compound  symmetry  system  theory  remark  result
the reactant complex of the gas-phase reaction MoOCl4 + C6H5OH → MoO(OC6H5)Cl3 + HCl  -  singlet; second reactant: a molecular model of a phenolic hydroxyl; surface modeled: an oxidised carbon mask, or a resist  ωB97X-D3(BJ)  -  entropy with respect to the infinitely separated reactants (298 K, 1 bar) -159.3 J/(mol K); total Hirshfeld charge of the reactant 1 fragment -0.11 e
HfSiO4  I41/amd  vacancy of Si, net spin 1 μB at charge -3 and 0 μB at charge -4, in a metastable form at charge -3  DD-r²SCAN  one charge is never the lowest (negative U); an unsure charge correction; such values missed their lab check  emission linewidth at 0 K for electron capture by the -3 charge state 0.60 eV